{"compound": "Rb2SeI2Br4", "space_group": "I4/m", "method": "r2SCAN+rVV10", "in-plane (ab) hole effective mass [m_e]": 2.0, "c-axis hole effective mass [m_e]": 0.65}
{"compound": "Mg3Pd2Zn2Ga4", "space_group": "P-3m1", "method": "r²SCAN", "NN Pd–Ga separation [Å]": 2.53, "NN Zn–Ga separation [Å]": 2.59, "NN Mg–Ga separation [Å]": 2.78}